orthorhombic HfFeCo [No. 74], (103) face
functional: r2SCAN
surface energy: 2.5 J/m2